ωB97M-V/SMD//B3LYP-D4 with no outer waters and a literature proton hydration energy run on aqueous half-reaction [Ce(NO3)(H2O)8]³⁺ + e⁻ ⇌ [Ce(NO3)(H2O)7]²⁺ + H2O, ligand, in any protonation state: nitrate (remark: this method missed its lab check; the method's mean absolute error on like measurements is 0.49 V) finished: standard reduction potential on the SHE scale = 2.97 V
PBE0-D3(BJ)/SMD//B3LYP-D4 with 12 explicit outer waters run on aqueous [Cu(NH3)4(H2O)]³⁺/²⁺ couple (remark: the method's mean absolute error on like measurements is 0.19 V) finished: standard reduction potential on the SHE scale = 1.89 V
PBE0-D3(BJ)/SMD//B3LYP-D4 with no outer waters and a literature proton hydration energy run on aqueous [Ni(NH3)2(H2O)4]³⁺/²⁺ couple (remark: the same calculation in ωB97M-V/SMD missed its lab check; the method's mean absolute error on like measurements is 0.38 V) finished: standard reduction potential on the SHE scale = 2.73 V
PBE0-D3(BJ)/SMD//B3LYP-D4 with no outer waters and a literature proton hydration energy run on [Co(C5H7O2)(H2O)4]²⁺/[Co(C5H7O2)(H2O)4]⁺ couple in aqueous solution, ligand, in any protonation state: acetylacetonate (remark: the same calculation in ωB97M-V/SMD missed its lab check; the method's mean absolute error on like measurements is 0.38 V) finished: standard reduction potential on the SHE scale = 1.88 V
ωB97M-V/SMD//B3LYP-D4 with no outer waters run on the aqueous half-reaction [GeF2(OH)4]²⁻ + 2 H⁺ + 2 e⁻ ⇌ [GeOF2]²⁻ + 3 H2O (remark: this method missed its lab check; the method's mean absolute error on like measurements is 0.49 V) finished: standard reduction potential on the SHE scale = -0.43 V
PBE0-D3(BJ)/SMD//B3LYP-D4 with 12 explicit outer waters run on the aqueous half-reaction [TeOF4(OH)]⁻ + 2 H⁺ + 2 e⁻ ⇌ [TeF4(OH)]⁻ + H2O (remark: the method's mean absolute error on like measurements is 0.19 V) finished: standard reduction potential on the SHE scale = 1.26 V
r²SCAN-D4/SMD//B3LYP-D4 with 12 explicit outer waters run on single-electron reduction [TiF2(OH)2(H2O)2] → [TiF2(OH)2(H2O)2]⁻ in aqueous solution (remark: the method's mean absolute error on like measurements is 0.30 V) finished: standard reduction potential on the SHE scale = -1.05 V
ωB97M-V/C-PCM//B3LYP-D4 with no outer waters run on the aqueous half-reaction [WOF3(OH)(H2O)]⁻ + H⁺ + e⁻ ⇌ [WF3(OH)2(H2O)]⁻ (remark: the same calculation in ωB97M-V/SMD missed its lab check; a species may have a lower form) finished: standard reduction potential on the SHE scale = -1.09 V